Computed values

## Zr2TiS4 (space group C2/m)
r²SCAN results
plasma frequency: 2.16 eV
RMS Fermi velocity: 3.04 ×10⁵ m/s
figure of merit ρ_0λ: 34.3 ×10⁻¹⁶ Ω m²
lowest Drude plasma frequency: 1.69 eV
maximum Drude plasma frequency: 2.45 eV
best-axis ρλ: 26.4 ×10⁻¹⁶ Ω m²

## Nb2RhIr9 (space group P4/mmm)
r²SCAN results
plasma frequency: 4.74 eV
RMS Fermi velocity: 4.13 ×10⁵ m/s
figure of merit ρ_0λ: 10.1 ×10⁻¹⁶ Ω m²
lowest Drude plasma frequency: 3.45 eV
maximum Drude plasma frequency: 5.27 eV
best-axis ρλ: 8.30 ×10⁻¹⁶ Ω m²